Simulation summary

YScZrO5 in Cmc21
functional: r2SCAN meta-GGA
density: 4.35 g/cm³
energy above competing phases: 48 meV/atom
cohesive energy: 7.30 eV/atom

Fe12BP5 in P-62m
functional: r2SCAN meta-GGA
density: 7.23 g/cm³
energy above competing phases: 22 meV/atom
cohesive energy: 4.68 eV/atom
states at Fermi level: 0.36 per eV per atom

FePd3Al4 in Im-3m
functional: r2SCAN meta-GGA
density: 7.29 g/cm³
energy above competing phases: 22 meV/atom
cohesive energy: 4.65 eV/atom
states at Fermi level: 0.21 per eV per atom

Be2PN3 in Cmc21
functional: r2SCAN meta-GGA
density: 3.23 g/cm³
cohesive energy: 5.39 eV/atom

Zr2Mo6N3 in Pmma
functional: r2SCAN meta-GGA
density: 8.97 g/cm³
energy above competing phases: 127 meV/atom
cohesive energy: 6.11 eV/atom
states at Fermi level: 0.41 per eV per atom

NbN in Fm-3m
functional: r2SCAN meta-GGA
density: 8.27 g/cm³
energy above competing phases: 229 meV/atom
cohesive energy: 6.70 eV/atom
states at Fermi level: 0.44 per eV per atom
expt.: density 8.47 g/cm³ (δ, cubic, B1 (rock-salt), calculated from X-ray lattice constants), cohesive energy 7.49 eV per atom (NaCl type)

cubic perovskite SrCoO3
functional: r²SCAN+U
density: 5.76 g/cm³
energy above competing phases: 85 meV/atom
states at Fermi level: 0.26 per eV per atom
expt.: density 5.605 g/cm³ (perovskite, from unit-cell volume)

LiTi9Co2C9 in P4/mmm
functional: r2SCAN meta-GGA
density: 5.02 g/cm³
energy above competing phases: 78 meV/atom
cohesive energy: 6.56 eV/atom
states at Fermi level: 0.17 per eV per atom

SrIr2O5 in Cmcm
functional: r2SCAN meta-GGA
density: 8.95 g/cm³
energy above competing phases: 110 meV/atom
cohesive energy: 5.18 eV/atom

BiGaO3 in P21/m
functional: r2SCAN meta-GGA
density: 8.16 g/cm³
energy above competing phases: 71 meV/atom
cohesive energy: 4.36 eV/atom

ScCrSi in P4/nmm
functional: r2SCAN meta-GGA
density: 4.06 g/cm³
energy above competing phases: -8 meV/atom
cohesive energy: 4.65 eV/atom
states at Fermi level: 0.31 per eV per atom

V2FeIr in P42/mmc
functional: r2SCAN meta-GGA
density: 10.99 g/cm³
energy above competing phases: 56 meV/atom
cohesive energy: 5.66 eV/atom
states at Fermi level: 0.52 per eV per atom

BiPt3O4 in Pm-3n
functional: DFT (PBEsol)
density: 13.87 g/cm³
energy above competing phases: 297 meV/atom
states at Fermi level: 0.47 per eV per atom

In2GeTe4 in P21
functional: r²SCAN+rVV10
density: 5.91 g/cm³
energy above competing phases: 31 meV/atom
cohesive energy: 3.06 eV/atom
states at Fermi level: 0.07 per eV per atom

Cs3RbCaCr3I12 in R-3
functional: r²SCAN+rVV10
density: 4.66 g/cm³
energy above competing phases: 34 meV/atom
cohesive energy: 2.95 eV/atom

Heusler Rh2MnSn in Fm-3m
functional: r2SCAN meta-GGA
density: 10.31 g/cm³
cohesive energy: 4.94 eV/atom
states at Fermi level: 0.29 per eV per atom

MnRu3Si4 in Im-3m
functional: r2SCAN meta-GGA
density: 8.16 g/cm³
energy above competing phases: 91 meV/atom
cohesive energy: 5.60 eV/atom
states at Fermi level: 0.38 per eV per atom

ZnSnSiO5 in P-1
functional: r²SCAN+rVV10
density: 5.19 g/cm³
energy above competing phases: 40 meV/atom
cohesive energy: 5.29 eV/atom

Ca2RuTcO6 in P21/c
functional: r2SCAN meta-GGA
density: 5.44 g/cm³
energy above competing phases: 6 meV/atom
cohesive energy: 5.62 eV/atom

Zn3Fe2SiS8 in P21
functional: r2SCAN meta-GGA
density: 3.39 g/cm³
energy above competing phases: 46 meV/atom
cohesive energy: 3.74 eV/atom

Ga7Ge2 in P-1
functional: r2SCAN meta-GGA
density: 5.69 g/cm³
energy above competing phases: 76 meV/atom
cohesive energy: 2.99 eV/atom
states at Fermi level: 0.25 per eV per atom

Hf2V5Ni3 in P2/m
functional: r2SCAN meta-GGA
density: 9.33 g/cm³
energy above competing phases: 131 meV/atom
cohesive energy: 5.14 eV/atom
states at Fermi level: 0.96 per eV per atom

Ni5B3 in Cmcm
functional: r2SCAN meta-GGA
density: 7.92 g/cm³
energy above competing phases: 6 meV/atom
cohesive energy: 5.51 eV/atom
states at Fermi level: 0.35 per eV per atom

Nd2Co3Ga in R-3m
functional: r2SCAN meta-GGA
density: 8.33 g/cm³
states at Fermi level: 0.651 per eV per atom

FeS in Fmmm
functional: r2SCAN meta-GGA
density: 3.86 g/cm³
energy above competing phases: -41 meV/atom
cohesive energy: 4.36 eV/atom
expt.: FeS (phase not stated): cohesive energy 792 kJ/mol (heats of formation); FeS (troilite, P-62c): density 4.7 g/cm³

YScMnNiIr in Pbcm
functional: r2SCAN meta-GGA
density: 7.94 g/cm³
states at Fermi level: 0.565 per eV per atom

La3Ag3Al2 in Pmm2
functional: r2SCAN meta-GGA
density: 6.52 g/cm³
energy above competing phases: 10 meV/atom
cohesive energy: 3.83 eV/atom
states at Fermi level: 0.62 per eV per atom

SrMnGa2O6 in C2/c
functional: r²SCAN+U
density: 4.88 g/cm³
energy above competing phases: 19 meV/atom

RuP in Pnma
functional: r²SCAN+rVV10
density: 8.20 g/cm³
energy above competing phases: -32 meV/atom
cohesive energy: 5.76 eV/atom
states at Fermi level: 0.19 per eV per atom
expt.: density 8.194 g/cm³ (x-ray)

Fe3ScO6 in Ia-3
functional: r²SCAN+U
density: 4.74 g/cm³
energy above competing phases: 50 meV/atom

Au2O3Se3S in P1
functional: r²SCAN+rVV10
density: 6.28 g/cm³
energy above competing phases: 3 meV/atom
cohesive energy: 3.59 eV/atom

SiTe3 in I4/mcm
functional: r²SCAN+rVV10
density: 4.83 g/cm³
energy above competing phases: 278 meV/atom
cohesive energy: 2.87 eV/atom
states at Fermi level: 0.49 per eV per atom